DFT results

tetragonal tantalum phosphide (TaP) (No. 109) was studied in MACE-MPA-0 (machine-learned potential), where its volume equals 15.5 A^3/atom.

Pb2Sc2O5 (P4/mmm) was studied in HSE06, where its electron effective mass m* equals 0.28 m_0.